r2SCAN+rVV10 gives BiNbSbSe₆ (space group P2₁/m) a ρ of 5.77 g/cm³, a formation energy ΔE_cp relative to the most competing phases of 116 meV per atom and a cohesive energy E_c of 3.59 eV/atom.